DFT results

Crystal	Symmetry	Method	me* [m_0]
trigonal Na2Nb2Se3O	P3m1	PBEsol	0.60
alpha-plumbous oxide	P4/nmm	vdW-DF-cx	0.29